When a surface O atom (bonded to 2 Zn, and to Sn of the adsorbate; 0.2 Å above the adsorbate-free surface's top heavy atom) beside the adsorbed product of the step O-SnMe3* + H2O → O-SnMe2(OH)* + CH4 (earlier: SnMe4 binds at O-H and loses Me as CH4) on hydroxyl-terminated wurtzite ZnO(0001) with bridging OH at a surface density of 5.6 nm⁻² (surface coverage 0.92 nm⁻²) is calculated with HSE06 ΔSCF on r²SCAN+rVV10 geometries (remark: its lab check passed, but had no case like this; the slab has an unscreened polarization field; the slab's own field lowers the top's lines by roughly 0.2 eV against the substrate's; the product may have lower forms), the binding energy Eb of the oxygen 1s level with respect to the vacuum level of the surface without adsorbates (calibrated to one measured line) is 533.09 eV and the EB(O 1s) − EB(substrate O 1s) is -0.02 eV. When a surface O atom (bonded to 3 In, and to Hf of the adsorbate; 0.2 Å below the adsorbate-free surface's top heavy atom; one of 3 alike) beside reacted HfCl4 (split into Cl3Hf (on In and O) and Cl (on In)) on bare bixbyite In2O3(111) (coverage 0.56 per nm²) is calculated with HSE06 ΔSCF on r²SCAN+rVV10 geometries (remark: its lab check passed, but had no case like this; other products may be lower), the binding energy Eb of the oxygen 1s level with respect to the vacuum level of the surface without adsorbates (calibrated to one measured line) is 535.29 eV and the EB(O 1s) − EB(substrate O 1s) is 0.39 eV.